Computed values

At the r²SCAN level, BeMgSi2AsP3 [P1, No. 1] shows a mass per unit volume of 2.769 g/cm^3, an average nearest-neighbor distance of 2.277 angstrom, a lattice parameter a of 5.403 angstrom, a lattice parameter b of 5.431 angstrom, a lattice constant c of 6.473 angstrom and an As–neighbour distance averaged over the 4 closest atoms of 2.386 angstrom.
At the r²SCAN level, FeVTa2 [Pm-3m, No. 221] shows a mass per unit volume of 13.20 g/cm^3, an average nearest-neighbor distance of 2.661 angstrom, a lattice parameter a of 6.178 angstrom and a V–neighbour distance averaged over the 8 closest atoms of 2.690 angstrom.
Measurements on AlCl3 (monoclinic, C2/m) find a density of 2.48 g/cm³ (calculated from unit cell). At the r²SCAN+D3(BJ) level, AlCl3 [R-3, No. 148] shows a mass per unit volume of 2.529 g/cm^3, an average nearest-neighbor distance of 2.317 angstrom, a lattice parameter a of 5.907 angstrom, a lattice constant c of 17.38 angstrom and an Al–neighbour distance averaged over the 6 closest atoms of 2.317 angstrom.
According to PBEsol, GaAlIn2Ni12 [I4/mmm, No. 139] has a mass per unit volume of 9.126 g/cm^3, an average nearest-neighbor distance of 2.493 angstrom, a lattice parameter a of 5.121 angstrom, a lattice constant c of 14.30 angstrom, a Ga–neighbour distance averaged over the 12 closest atoms of 2.500 angstrom and an Al–neighbour distance averaged over the 12 closest atoms of 2.500 angstrom.
At the r²SCAN level, AuAgSrSiTe3Se [P1, No. 1] shows a mass per unit volume of 6.032 g/cm^3, an average nearest-neighbor distance of 2.575 angstrom, a lattice parameter a of 6.629 angstrom, a lattice parameter b of 6.855 angstrom, a lattice constant c of 6.868 angstrom and an Ag–neighbour distance averaged over the 5 closest atoms of 2.923 angstrom.
At the PBEsol level, HgCdSn4Se2Te4 [C2, No. 5] shows a mass per unit volume of 7.178 g/cm^3, an average nearest-neighbor distance of 2.959 angstrom, a lattice parameter a of 7.438 angstrom, a lattice parameter b of 12.91 angstrom, a lattice constant c of 7.403 angstrom and an angle between the a and c axes of the conventional cell of 108.5 °.
At the HSE06 level, Ta2SbO7F [Cmmm, No. 65] shows a mass per unit volume of 7.774 g/cm^3, an average nearest-neighbor distance of 1.958 angstrom, a lattice parameter a of 6.431 angstrom, a lattice parameter b of 10.70 angstrom, a lattice constant c of 3.816 angstrom and a Ta–neighbour distance averaged over the 7 closest atoms of 2.027 angstrom.
At the r²SCAN level, Lu4CS3 [Cmmm] shows a mass per unit volume of 9.057 g/cm^3, an average nearest-neighbor distance of 2.546 angstrom, a lattice parameter a of 7.572 angstrom, a lattice parameter b of 10.60 angstrom, a lattice constant c of 3.693 angstrom and a Lu–neighbour distance averaged over the 6 closest atoms of 2.653 angstrom.
At the r²SCAN level, SnHgCu2Se2S2 [Fmm2, No. 42] shows a mass per unit volume of 6.037 g/cm^3, an average nearest-neighbor distance of 2.391 angstrom, a lattice parameter a of 8.089 angstrom, a lattice parameter b of 8.099 angstrom, a lattice constant c of 11.23 angstrom and a Se–neighbour distance averaged over the 4 closest atoms of 2.523 angstrom.
At the r²SCAN level, Bi3Pd8Sr4Sb [Fmm2, No. 42] shows a mass per unit volume of 8.298 g/cm^3, an average nearest-neighbor distance of 2.817 angstrom, a lattice parameter a of 9.525 angstrom, a lattice parameter b of 14.35 angstrom, a lattice constant c of 11.42 angstrom and a Bi–neighbour distance averaged over the 6 closest atoms of 2.821 angstrom.
According to HSE06+D3, NbTaCl6Br2 [C2, No. 5] has a mass per unit volume of 3.960 g/cm^3, an average nearest-neighbor distance of 2.388 angstrom, a lattice parameter a of 12.47 angstrom, a lattice parameter b of 6.887 angstrom, a lattice constant c of 8.319 angstrom and an angle between the a and c axes of the conventional cell of 130.7 °.
At the r²SCAN level, Yb2Pd3Ir [R-3m] shows a mass per unit volume of 13.36 g/cm^3.
At the HSE06 level, La2TeS2 [Fddd] shows a mass per unit volume of 4.491 g/cm^3, an average nearest-neighbor distance of 2.956 angstrom, a lattice parameter a of 8.495 angstrom, a lattice parameter b of 12.87 angstrom, a lattice constant c of 25.40 angstrom and a Te–neighbour distance averaged over the 4 closest atoms of 3.229 angstrom.
According to r²SCAN, NbTaTe8 [P422, No. 89] has a mass per unit volume of 7.098 g/cm^3, an average nearest-neighbor distance of 2.893 angstrom, a lattice parameter a of 6.612 angstrom, a lattice constant c of 6.928 angstrom, a Ta–neighbour distance averaged over the 8 closest atoms of 2.893 angstrom and a Nb–neighbour distance averaged over the 8 closest atoms of 2.897 angstrom.
According to r²SCAN, PtNiNb2 [C2/m, No. 12] has a mass per unit volume of 11.97 g/cm^3, an average nearest-neighbor distance of 2.712 angstrom, a lattice parameter a of 9.087 angstrom, a lattice parameter b of 5.446 angstrom, a lattice constant c of 6.674 angstrom and an angle between the a and c axes of the conventional cell of 132.4 °.
At the PBEsol level, Al4CdSb3AsSe [Pm, No. 6] shows a mass per unit volume of 4.435 g/cm^3, an average nearest-neighbor distance of 2.551 angstrom, a lattice parameter a of 7.401 angstrom, a lattice parameter b of 4.290 angstrom, a lattice constant c of 17.61 angstrom and an angle between the a and c axes of the conventional cell of 97.96 °.